BiBr2Cl (space group C2/m) by r2SCAN+rVV10 => vibrational free energy (50 K) 17 meV/atom, vibrational free energy (100 K) 7 meV/atom, vibrational free energy (200 K) -25 meV/atom, vibrational free energy (298 K) -70 meV/atom, vibrational free energy (600 K) -251 meV/atom, vibrational free energy (1000 K) -551 meV/atom
NH4VO(PO4)·H2O (space group P21) by r2SCAN+U+rVV10 => vibrational free energy (1000 K) -5 meV/atom
Sr2GeSe4 (space group Ama2) by r2SCAN+rVV10 => vibrational free energy (200 K) -7 meV/atom
Hg2Ge2AsP3 (space group C2) by r2SCAN meta-GGA => vibrational free energy (200 K) 9 meV/atom
PtSe2F (space group P-1) by r2SCAN+rVV10 => vibrational free energy (298 K) -18 meV/atom
LiHSeO3 (space group P212121) by r2SCAN meta-GGA => vibrational free energy (600 K) 2 meV/atom
AgSbS2 (space group Pnma) by r2SCAN+rVV10 => vibrational free energy (50 K) 28 meV/atom, vibrational free energy (100 K) 21 meV/atom, vibrational free energy (200 K) -3 meV/atom, vibrational free energy (298 K) -39 meV/atom, vibrational free energy (600 K) -190 meV/atom, vibrational free energy (1000 K) -451 meV/atom
PbNa4Ge2S6 (space group C2) by r2SCAN meta-GGA => vibrational free energy (200 K) 9 meV/atom
Ti3TaC4 (space group Cmmm) by r2SCAN meta-GGA => vibrational free energy (600 K) -7 meV/atom
HgTl2GeTe4 (space group I-42m) by r2SCAN+rVV10 => vibrational free energy (100 K) 1 meV/atom